Computed values

crystal, space group, system, theory, volume per atom [Å³ per atom]
orthorhombic ordered Mg₀.₅Cd₀.₅S₀.₅Se₀.₅, Pmm2, -, PBEsol, 25.3
rhombohedral Sc₂LaAl₉, R-3m, -, PET-OMat-S (machine-learned potential), 19.0
orthorhombic ZnLa₂, Cmcm, -, r2SCAN, 30.3
monoclinic ordered BaMnNiSb₁.₅As₀.₅, C2, -, PBEsol, 22.5
LuSc3S4F4, I4mm, -, PBEsol, 13.8
orthorhombic Nb₅Ag, Cmmm, uniaxial strain ε = -1.5% along [100], PBEsol, 17.3
CdZnSSe, Pmm2, -, Stillinger-Weber (force field), 23.7
tetragonal RhCuAl₂, P4/mmm, -, GAM, 13.5